Ir2Rh [Immm], (001) surface, 8.1 Å film
functional: r²SCAN+SOC
D(E) averaged from about 0.2 eV below to about 0.2 eV above E<sub>F</sub>: 1.269 states/eV per atom

Al<sub>3</sub>CoNb<sub>2</sub>, (10-10) film, ~13 Å thick, indexed on the ordered crystal's axes, outermost Al replaced by Si
functional: PBEsol
D(E) averaged from about 0.2 eV below to about 0.2 eV above E<sub>F</sub>: 0.652 states/eV per atom

Pt<sub>2</sub>Co [I4/mmm]
functional: r2SCAN
D(E) averaged from about 0.2 eV below to about 0.2 eV above E<sub>F</sub>: 0.667 states/eV per atom
mean magnitude of the group velocity on the Fermi surface: 5.480 10⁵ m/s
spin polarisation near the Fermi level: -48.88 %
largest local magnetic moment (spin contribution): 2.243 μ_B

CaRuCuSi2, (100) film, about 8 Å thick
functional: HSE12s
D(E) averaged from about 0.2 eV below to about 0.2 eV above E<sub>F</sub>: 0.451 states/eV per atom

Zr<sub>3</sub>NO [R-3]
functional: HISS
D(E) averaged from about 0.2 eV below to about 0.2 eV above E<sub>F</sub>: 0.363 states/eV per atom

Pd<sub>2</sub>CeSi<sub>2</sub>, (100) film, ~8 Å thick, outermost Ce replaced by La
functional: PBEsol
remark: doubtful
D(E) averaged from about 0.2 eV below to about 0.2 eV above E<sub>F</sub>: 1.036 states/eV per atom

Pt<sub>3</sub>Rh<sub>2</sub> [I4/mmm], (001)-oriented surface, film 9.7 angstroms in thickness
functional: HSE03
D(E) averaged from about 0.2 eV below to about 0.2 eV above E<sub>F</sub>: 1.371 states/eV per atom

Ir3Ge [I4/mcm], (101) surface, 8.8 Å film
functional: r²SCAN+SOC
D(E) averaged from about 0.2 eV below to about 0.2 eV above E<sub>F</sub>: 0.774 states/eV per atom

ordered Zr<sub>0.75</sub>Ti<sub>0.25</sub>N [I4/mmm], (100)-oriented surface, film 9.0 angstroms in thickness
functional: PBEsol
D(E) averaged from about 0.2 eV below to about 0.2 eV above E<sub>F</sub>: 0.471 states/eV per atom

SrLa2Sn2 [P4/mbm]
functional: SG4
D(E) averaged from about 0.2 eV below to about 0.2 eV above E<sub>F</sub>: 0.746 states/eV per atom

NpAsS [P4/nmm], (100) surface, 5.7 Å film
functional: PBEsol+SOC
remark: doubtful: differences from other cells or methods may come from unequal k-meshes, smearings or other settings
D(E) averaged from about 0.2 eV below to about 0.2 eV above E<sub>F</sub>: 1.556 states/eV per atom
largest local magnetic moment (spin contribution): 3.195 μ_B
maximum on-site orbital magnetic moment (absolute value): 3.359 μ_B

Ta<sub>2</sub>Zr [P6<sub>3</sub>/mmc], (10-10)-oriented surface, film 14.4 angstroms in thickness
functional: HSE06
D(E) averaged from about 0.2 eV below to about 0.2 eV above E<sub>F</sub>: 1.133 states/eV per atom

Co<sub>4</sub>MoNb [P-3m1], (10-10)-oriented surface, film 8.1 angstroms in thickness
functional: HSEsol
D(E) averaged from about 0.2 eV below to about 0.2 eV above E<sub>F</sub>: 0.345 states/eV per atom
spin polarisation near the Fermi level: 24.93 %

Zr2MnRh [P4/mmm], (110) surface, 9.0 Å film
functional: PBEsol
remark: doubtful
D(E) averaged from about 0.2 eV below to about 0.2 eV above E<sub>F</sub>: 0.821 states/eV per atom

La<sub>2</sub>Sr [P-3m1], (10-11)-oriented surface, film 15.5 angstroms in thickness
functional: r²SCAN+D4
D(E) averaged from about 0.2 eV below to about 0.2 eV above E<sub>F</sub>: 1.542 states/eV per atom

Co<sub>3</sub>Fe<sub>4</sub> [R-3m], (0001)-oriented surface, film 17.0 angstroms in thickness
functional: r²SCAN+rVV10
remark: doubtful
D(E) averaged from about 0.2 eV below to about 0.2 eV above E<sub>F</sub>: 0.359 states/eV per atom
spin polarisation near the Fermi level: -36.96 %

Ir<sub>5</sub>VNb<sub>4</sub> [P4/mmm], (110)-oriented surface, film 8.0 angstroms in thickness
functional: PBEsol
D(E) averaged from about 0.2 eV below to about 0.2 eV above E<sub>F</sub>: 1.124 states/eV per atom

Ga<sub>2</sub>Rh<sub>2</sub>Sr [P4/nmm], (100)-oriented surface, film 6.5 angstroms in thickness
functional: optB88-vdW
D(E) averaged from about 0.2 eV below to about 0.2 eV above E<sub>F</sub>: 0.462 states/eV per atom

Co5Cu [P-6m2], (11-20) surface, 3.7 Å film
functional: HSE06
remark: doubtful: the run may have ended in a false, metastable or unconverged electronic or spin state
D(E) averaged from about 0.2 eV below to about 0.2 eV above E<sub>F</sub>: 0.178 states/eV per atom
spin polarisation near the Fermi level: 17.25 %
largest local magnetic moment (spin contribution): 2.271 μ_B

Pd<sub>8</sub>NbTi<sub>2</sub> [C2/m], (001)-oriented surface, film 6.0 angstroms in thickness
functional: r2SCAN
D(E) averaged from about 0.2 eV below to about 0.2 eV above E<sub>F</sub>: 0.629 states/eV per atom

VCu2 [I4/mmm]
functional: MS-PBEl
D(E) averaged from about 0.2 eV below to about 0.2 eV above E<sub>F</sub>: 0.814 states/eV per atom
mean magnitude of the group velocity on the Fermi surface: 4.133 10⁵ m/s

LaYRuCu [F-43m], (110) surface, 4.9 Å film
functional: r²SCAN+SOC
D(E) averaged from about 0.2 eV below to about 0.2 eV above E<sub>F</sub>: 0.673 states/eV per atom

BaCo2Ga5 [Immm], (010) surface, 10.3 Å film
functional: N12
remark: doubtful
D(E) averaged from about 0.2 eV below to about 0.2 eV above E<sub>F</sub>: 0.475 states/eV per atom

FeMnCaGe<sub>2</sub> [I-4m2], (100)-oriented surface, film 7.7 angstroms in thickness
functional: HSE06
D(E) averaged from about 0.2 eV below to about 0.2 eV above E<sub>F</sub>: 0.331 states/eV per atom
spin polarisation near the Fermi level: 22.00 %
largest local magnetic moment (spin contribution): 3.788 μ_B

BiPt<sub>2</sub>Y<sub>2</sub> [P4/mbm], (100)-oriented surface, film 7.9 angstroms in thickness
functional: PBEsol
remark: doubtful
D(E) averaged from about 0.2 eV below to about 0.2 eV above E<sub>F</sub>: 0.418 states/eV per atom

AgPt<sub>5</sub> [P4/mmm], (110)-oriented surface, film 3.9 angstroms in thickness
functional: r2SCAN
D(E) averaged from about 0.2 eV below to about 0.2 eV above E<sub>F</sub>: 1.339 states/eV per atom

dititanium nitride [P-31m], (10-10)-oriented surface, film 11.8 angstroms in thickness
functional: PBEsol
D(E) averaged from about 0.2 eV below to about 0.2 eV above E<sub>F</sub>: 0.787 states/eV per atom

Zr<sub>4</sub>C<sub>2</sub>TeSe [P-6m2], (11-20)-oriented surface, film 8.7 angstroms in thickness
functional: r²SCAN+SOC
D(E) averaged from about 0.2 eV below to about 0.2 eV above E<sub>F</sub>: 0.548 states/eV per atom

CuYSb<sub>2</sub> [P4/nmm], (100)-oriented surface, film 8.5 angstroms in thickness
functional: PBEsol
D(E) averaged from about 0.2 eV below to about 0.2 eV above E<sub>F</sub>: 0.464 states/eV per atom

W2Si [Fddd], (010) surface, 8.4 Å film
functional: r2SCAN
D(E) averaged from about 0.2 eV below to about 0.2 eV above E<sub>F</sub>: 0.677 states/eV per atom

PtZrGe [Pnma], (001)-oriented surface, film 15.3 angstroms in thickness
functional: mBEEF
D(E) averaged from about 0.2 eV below to about 0.2 eV above E<sub>F</sub>: 0.405 states/eV per atom

Ti<sub>3</sub>Te [Pm-3m]
functional: WC
D(E) averaged from about 0.2 eV below to about 0.2 eV above E<sub>F</sub>: 1.346 states/eV per atom